We ran DFT-LDA on SnIr2U2 in P4/mbm (remark: doubtful: it includes the strain energy of another functional's geometry) and found that its E_form is -0.37 eV per atom.
When AlB2-type magnesium diboride in P6/mmm is calculated with DFT (PBEsol), the E_form is -0.13 eV per atom. Experiment gives it a formation enthalpy of -0.192 eV/atom (298 K).
When BaSrUNiO6 in F-43m is calculated with TM, the E_form is -2.76 eV per atom.
When VScO3 in R-3 is calculated with DFT (PBEsol), the E_form is -2.90 eV per atom.
We ran SevenNet-0 (machine-learned potential) on BeSiAs2 in Pmn21 and found that its E_form is -0.19 eV per atom.
When TlAuBr4 in C2/m is calculated with r2SCAN+rVV10, the E_form is -0.67 eV per atom.
When W3FeS4 in P-1 is calculated with r2SCAN meta-GGA, the E_form is -0.50 eV per atom.
We ran DFT (PBEsol) on Ga9Ag2Mg3 in C2/m and found that its E_form is -0.11 eV per atom.
We ran HSE06 hybrid DFT on Hf2NiCu3Al2 in P3m1 (remark: doubtful: it includes the strain energy of another functional's geometry) and found that its E_form is -0.41 eV per atom.
When CuLaMgP2 in P3m1 is calculated with DFT (PBEsol), the E_form is -0.92 eV per atom.
We ran DFT (PBEsol) on double perovskite NbGdSr2O6 and found that its E_form is -3.15 eV per atom.
When Ga2Sr2Ge in C2/m is calculated with DFT (PBEsol), the E_form is -0.53 eV per atom.
We ran SevenNet-l3i5 (machine-learned potential) on Al5Co6Nb in Cmmm and found that its E_form is -0.56 eV per atom.
When SnZn2Ag2 in P4/mbm is calculated with vdW-DF3-opt1 (remark: doubtful: it includes the strain energy of another functional's geometry), the E_form is 0.04 eV per atom.
We ran r2SCAN+D3(BJ)-ATM+SOC on Al4In2As3Sb3 in Cm and found that its E_form is -0.33 eV per atom.
When Al3GaLa in I4mm is calculated with WC (remark: doubtful: it includes the strain energy of another functional's geometry), the E_form is -0.43 eV per atom.